Ru(0001) (clean), band of the symmetric C-H stretch of CH3 bonded to N (one mode per cell) at the reacting site after the step NMe2* → NMe* + CH3* (earlier: NMe2 is adsorbed alone), lateral cell size 1.0 nm² | r²SCAN+rVV10 (remark: the product may have lower forms) | ⟨d⟩ of the stretching bonds: 1.095 Å | Cartesian harmonic force constant k coupling the two atoms along their bond: 29.1 eV/Å²
the reaction Ir(hfac)(CO)2* → Ir(CF3C(O)CC(CF3)O)(CO)2* + H* on Ir(111) precovered with 15.5 Zn per nm², 1.61 nm² cell, hfac: hexafluoroacetylacetonate | harmonic transition-state theory on optB88-vdW//rev-vdW-DF2 (remark: the same calculation in rev-vdW-DF2 missed its lab check on clean surfaces' barriers; may be too fast, as any rise to the separated fragments isn't counted) | log10 of the forward rate constant in s⁻¹ at 200 °C: -8.8 | log10 of the forward rate constant in s⁻¹ at 300 °C: -4.8 | log10 of the forward rate constant in s⁻¹ at 400 °C: -1.9 | log10 γ at 300 °C, γ = reaction probability per gas-surface collision: -11.7
MgZnO2 (Pmc2₁) with 6.25% Zr substitution for Zn (1.3×10²¹ cm⁻³), ordered alloy, neutral dopants in a periodic supercell, undoped r2SCAN lattice parameters, without SOC | r²SCAN (remark: not checked against measurements) | calculated centre of gravity of the impurity band in the band gap above the top of the valence band: 2.82 eV | calculated E_min − E_VBM for the impurity band in the gap: 2.34 eV | calculated upper limit of the impurity-induced band of gap states above the valence band maximum (VBM): 2.93 eV | in-gap impurity band filling: 100 % | fraction of the in-gap impurity band localized on Zr: 3 % | weight on the first coordination shell of Zr of the impurity band (IB) within the bandgap: 2 %
Cl substituted for Sc at the metastable coincidence heterointerface between (111)-oriented Al3Sc and N-terminated (000-1)-oriented wurtzite AlN, A = 1.16 nm² per solute, coincidence lattice of 4:13 surface meshes, azimuthal rotation 13.9°, AlN strained by 3.2% and 3.2% | GGA-PBEsol (remark: the same calculation in r2SCAN missed its lab check; an idealized interface, with no sites tried inside the AlN; the clean interface may be only metastable; the conductor would break within itself first; the fracture surfaces are metastable; includes a transfer of charge that parted faces wouldn't have) | ΔW_sep per solute atom (Rice-Wang), solute on the AlN fracture surface, negative for embrittlement: -0.57 eV
the reaction Hf(NH)Br4* → Hf(HBr)NBr3* on Hf/N-terminated HfN(100) | harmonic transition-state theory on optB88-vdW//rev-vdW-DF2 (remark: the same calculation in rev-vdW-DF2 missed its lab check on barriers; no saddle was found on the path) | log10 of the forward rate constant in s⁻¹ at 200 °C: -9.4 | log10 of the forward rate constant in s⁻¹ at 300 °C: -5.3 | log10 of the forward rate constant in s⁻¹ at 400 °C: -2.3
elementary step SiH2Br* + * → SiH2* + Br* on Mo5Si3(110) with Si termination | rev-vdW-DF2 | TS Si···Br distance (bond cleavage): 2.73 Å | TS imaginary mode frequency with a frozen slab (absolute value): 90 cm-1 | net Bader charge of the adsorbate at the transition state: -0.45 e | ZPE correction to the forward barrier: -0.03 eV
3C-SiC (F-43m) with V on 6.25% of the Si sites (3.0×10²¹ cm⁻³), periodic array of neutral dopants, at the undoped r2SCAN lattice, site symmetry -42m, no spin-orbit coupling | r²SCAN (remark: not checked against measurements; another form is close in energy, and other methods may prefer it; other states lie between the host-like edges) | calculated dopant-induced band-gap change ΔE_g between host-derived band edges: 0.238 eV
gaseous MnCp(CO)2(NH3), name: amminedicarbonyl(cyclopentadienyl)manganese | ωB97M-V//ωB97X-D3(BJ) | Mn 3d character of the orbital vacated on vertical ionization: 78 % | C 2p character of the orbital vacated on vertical ionization: 14 % | O 2p character of the orbital vacated on vertical ionization: 6 % | root-mean-square (RMS) radius of the orbital from which the electron is removed in vertical ionization: 1.4 Å
reaction Co(tmeda)Cl* → CoCl* + tmeda* on Co(0001), tmeda: tetramethylethylenediamine | rev-vdW-DF2 (remark: this method puts whole depositions too far uphill; a pose with a barely broken bond is lower) | reaction energy with each species adsorbed separately: 0.47 eV
SiCH3 adsorbed on Pt(111) | optB88-vdW//rev-vdW-DF2 (remark: the same calculation in rev-vdW-DF2 missed its lab check) | formation energy taking CH4(g), SiH4(g) and H2(g) as reference states: -2.24 eV
the reaction CHCHCCHCHCHCC* → CHCCHCHCHCC* + CH* on Rh(100) | r²SCAN+rVV10//rev-vdW-DF2 (remark: not checked against measurements) | reaction energy with each species adsorbed separately: -0.61 eV
a-SiO2 with 4.1 surface OH sites per nm², band of the Si-O stretch of OH bonded to Si (mixed with the motion of the slab's own bonds; the lower in wavenumber of 2 such; 4 modes per cell) at the reacting site before the step O-H* + Si(nPr)(OMe)3 → O-Si(OMe)3* + C3H8, lateral cell size 1.5 nm² | GGA-PBEsol (remark: such values missed their lab check in r2SCAN+rVV10; one small patch, and a learned potential made the glass) | harmonic vibrational frequency (intensity-weighted average): 944 cm-1
Si on Hf's site near the interface of monoclinic HfO2(001) on amorphous SiO2, interface 1 + 1.3 Å into m-HfO2, 7 oxygen neighbours | r²SCAN (remark: one site in one model; involves a charge at which the stack's own anions bond to each other; the same calculation in HSE06 missed its lab check) | disproportionation energy U_eff for 2 D^q → D^(q+1) + D^(q−1), q = +1: 0.02 eV
amorphous oxide with a metal composition of In:Ga:Zn = 5:1:6, O atom (bonded to 2 In, 1 Ga and 1 Zn; 3.26 Å from the defect) at interstitial H (charge -1; as a hydroxyl; nearest metals Zn at 2.3 Å, Zn at 2.6 Å, In at 2.7 Å, In at 2.9 Å and In at 2.9 Å) | r²SCAN (remark: such values missed their lab check; a learned potential made the glass; it may ionize in a larger cell; metals trap two of the electrons, and in HSE06 such forms are almost never as stable as charge +1; includes a lasting rearrangement of the glass) | oxygen-17 quadrupolar coupling C_Q: -3.07 MHz | EFG tensor asymmetry: 0.27
bare θ-TaN(0001), ending in Ta, surface Ta atom (bonded to 3 N, and to 2 O of the adsorbate; level with the adsorbate-free surface's top heavy atom) beside reacted hexafluoroacetylacetone (enol) (split into C5HF6O2 (on Ta) and H (on Ta)), adsorbed at an areal density of 1.12/nm² | RPBE ΔSCF on r²SCAN+rVV10 geometries (remark: its lab check passed, but had no case like this; the surface is metastable, as it has a lower form; other products may be lower) | Ta 4f7/2 binding energy shift relative to the substrate peak: -0.09 eV
β-Si3N4 (0001) facet functionalized with NH2 at 6.0/nm² and NH at 6.0/nm², adsorbed product of the step N-Ta(NtBu)(NEt2)2* + NH3 → N-Ta(NtBu)(NH2)(NEt2)* + HNEt2 (earlier: Ta(NtBu)(NEt2)3 binds at N-H and loses NEt2 as HNEt2), adsorbed at an areal density of 0.67/nm² | r²SCAN on r²SCAN+rVV10 geometries (remark: the product may have lower forms) | vacuum level with the adsorbate relative to that of the adsorbate-free surface: 0.05 eV
reaction AlCl3* → AlCl2* + Cl* on Al-terminated Al3Ti(110) precovered with 3.6 N(CH3)2 per nm², simulation cell of 1.4 nm² in the surface plane | RPBE//rev-vdW-DF2 (remark: the barrier may be too high, as the path starts above the reactants' lowest state) | E_TS − E_IS, with the adsorbed reactant as initial state: 1.27 eV | transition-state level on the energy profile, with the gas-phase reactant as zero: 1.25 eV | change in apparent activation energy relative to the clean surface, both measured from the gas phase: 2.22 eV
amorphous oxide with a metal composition of In:Ga:Zn = 2:1:2, O atom (bonded to 1 In and 2 Zn; 2.94 Å from the defect) at interstitial H (charge +1; as a hydroxyl; nearest metals Zn at 2.5 Å, Ga at 2.5 Å, Zn at 2.5 Å, In at 2.7 Å and In at 2.7 Å) | r²SCAN (remark: not checked against measurements; a learned potential made the glass; includes a lasting rearrangement of the glass; without the cell's charged background, about 0.2 eV higher per unit of positive charge; with the core hole its sign may differ) | initial-state contribution to the O 1s binding energy shift from the average over O atoms in the defect-free film: -0.15 eV | O 1s BE shift (initial state only, same atom, defective minus pristine): -0.15 eV
O2 adsorbed on hydroxylated monoclinic ZrO2(001), with 7.5 bridging OH per nm², coverage 0.93 per nm², intact | r²SCAN+rVV10 | deformation energy of the surface: 0.01 eV | E_def(adsorbate): 0.00 eV | interaction energy (E_int) of the distorted fragments, adsorbate and surface: -0.23 eV | nonlocal correlation contribution to the adsorption energy (dispersion): -0.13 eV | ΔZPVE upon adsorption: 0.02 eV | top harmonic vibrational wavenumber of the adsorbate: 1610 cm-1
CH3CCH2* on NiSi(010) (Ni/Si termination, cell with b < a < c) | rev-vdW-DF2 (remark: this method missed its lab check) | E_f (vs. CH4(g), H2(g)): 1.88 eV
Al2O3/cation-terminated In0.5Ga0.5As(001), O atom (bonded to 2 Al at 1.71 to 2.11 Å and 1 Ga at 1.88 Å; 1.4 Å from the defect's centre; 0.8 Å into the amorphous Al2O3 from the interface) at an O vacancy (charge 0; at the interface) in a stack | HSE06 ΔSCF (remark: atoms' shifts narrowly missed their lab check; one small model of the interface; the alloy is an ordered stand-in; includes a wider rearrangement of the stack; its carriers may lie in a trap of the stack's own; atoms move off their sites) | O 1s binding energy shift with respect to the same atom without the defect: 0.11 eV
regular Si-Si bond with added H and F near the interface of SiO2 on Si0.75Ge0.25(001) strained to Si, 1.6 Å from interface 1 on the Si0.75Ge0.25 side | r²SCAN (remark: one site in one model; its depth differs with its charge; not checked against measurements) | ΔE_b (positive if bound) vs. free H and F atoms, charge 0 in both initial and final states: 7.09 eV | binding energy (positive if bound) relative to a free H atom and a free F atom (Fermi level at the VBM of Si0.75Ge0.25): 7.09 eV | binding energy (positive if bound) relative to a free H atom and a free F atom (Fermi level at mid-gap of Si0.75Ge0.25): 7.09 eV | binding energy (positive if bound) relative to a free H atom and a free F atom (Fermi level at the CBM of Si0.75Ge0.25): 7.09 eV
NbB2 (niobium diboride) [P6/mmm], Na diffusing by the vacancy mechanism, substitutional on the Nb site, paired with V_Nb | RPBE on r²SCAN geometries (remark: the same calculation in r2SCAN missed its lab check) | Q at fixed vacancy concentration: 6.14 eV
Cu(111) (clean surface), C atom (bonded to H, O and 2 C; C-O 1.44 Å, C-C 1.51 Å; one of 3 alike) of intact adsorbed Ti(OiPr)4, adsorbed at an areal density of 0.67/nm² | r²SCAN+rVV10 | internuclear distance of the carbon-hydrogen bond: 1.11 Å | height relative to the topmost heavy atom of the surface before adsorption: 2.9 Å
vapor-phase ligand metathesis of Zr(CH3)2F2 with Al(CH3)3 giving Zr(CH3)3F and Al(CH3)2F | collision-limit rate theory on CCSD(T)//ωB97X-D3(BJ) (remark: not checked against measurements; no saddle was found, and the real rate may be far lower) | log10 of an upper limit on the rate constant (cm³ molecule⁻¹ s⁻¹) at 100 °C in the high-pressure limit: -13.3 | log10 of an upper limit on the rate constant (cm³ molecule⁻¹ s⁻¹) at 200 °C in the high-pressure limit: -12.4 | log10 of an upper limit on the rate constant (cm³ molecule⁻¹ s⁻¹) at 300 °C in the high-pressure limit: -11.7 | log10 of an upper limit on the rate constant (cm³ molecule⁻¹ s⁻¹) at 400 °C in the high-pressure limit: -11.3
indium gallium oxide (amorphous, 1 In per 2 Ga), O atom (neighbours Ga at 1.87 Å (which has 5 O), Ga at 2.06 Å (5 O), In at 2.24 Å (5 O), In at 2.51 Å (6 O)), pristine structure from quench run 5, 1 eV line broadening, absolute energy scale set by the measured peak of ZnO | LAK with a full core hole on r²SCAN geometries (remark: not checked against measurements; a learned potential made the glass) | O K-edge σ_abs at peak 1 of 2: 1.23 Mb | absolute height of the 2nd of 2 peaks in the oxygen K-edge absorption spectrum: 0.91 Mb
diamond (carbon), Al_{C}-H_{i} pair, spin-polarized, total moment 0 μB at charge state 0 and 1 μB at charge state -1 | HSE (remark: the pair isn't bound at some charges; one vibration describes it poorly; from an extrapolated curve; such barriers missed their lab check, and real ones can be far lower) | classical electron trapping barrier from configuration-coordinate potential energy curves, defect charge 0 before capture: 1.35 eV | E_b (Marcus), electron capture, q = 0: 0.21 eV
splitting of the silicon model compound SiH2(SiH3)-SiH3 at the Si-Si bond by the F⁻ anion in water, no explicit water beyond the model, etchant concentration 1 mol·L⁻¹, associative mechanism | LC-ωPBE-D3(BJ)/SMD//B3LYP-D4 (remark: this method missed its lab check; with so few waters the separated reactants lie too high, so the etchant seems too reactive) | relative Gibbs energy of the intermediate adduct (25 °C, separated reactants taken as zero): -12.0 kJ mol⁻¹ | Gibbs free energy of the product complex relative to the separated reactants at 25 °C: 43.3 kJ mol⁻¹
low-density amorphous structure of InGaZnO4 at 5.53 grams per cubic centimetre, O atom (bonded to 1 Ga and 3 Zn; 3.34 Å from the defect) at an O vacancy with one H 3.2 Å away (charge -1; as H on metal; the missing O was bonded to 3 In and 1 Ga; the metals nearest to the vacant site are Zn at 1.4 Å, In at 1.8 Å, In at 2.3 Å, Ga at 3.0 Å and Ga at 3.5 Å) | HSE06 on r²SCAN geometries (remark: such values missed their lab check; a learned potential made the glass; metals trap two of the electrons, and in HSE06 such forms are almost never as stable as charge +1; includes a lasting rearrangement of the glass) | oxygen-17 quadrupolar coupling C_Q: 2.94 MHz
bixbyite indium oxide [Ia-3], Ag_{In} center, charge +1, spin 1/2, on the In site with 6 O at a mean 2.18 Å, about Ci symmetry, nucleus: In with 6 O at 2.12 to 2.26 Å, 3.34 Å from the atom with the most spin, mean of 2 alike | r²SCAN on HSE06 geometries (remark: the isotropic part lacks core polarization) | indium-115 isotropic HFC constant: -14.8 MHz | anisotropic ¹¹⁵In hyperfine interaction constant b (A∥ = a + 2b): 0.07 MHz
ordered In0.25Al0.75As [P-43m], Hf_{Al} center, alloy with an ordered atomic arrangement | r²SCAN | Bader charge on Hf for defect charge state q = +1: 1.86 e
amorphous oxide with a metal composition of In:Ga:Zn = 1:2:1, H atom (neighbours Ga at 1.62 Å (which has 3 O), Zn at 1.90 Å (4 O); nearest O at 2.62 and 2.65 Å) at an O vacancy holding two H (charge +2; as one H on metal and a hydroxyl; the missing O was bonded to 2 Ga and 1 Zn; nearest metals Ga at 1.7 Å, Zn at 2.1 Å, Ga at 2.9 Å, Ga at 3.1 Å and Zn at 3.3 Å) | HSE06 on r²SCAN geometries (remark: such values missed their lab check, which had only other elements; a learned potential made the glass; includes a lasting rearrangement of the glass) | ²H quadrupole coupling constant C_Q: 0.078 MHz | EFG tensor asymmetry: 0.11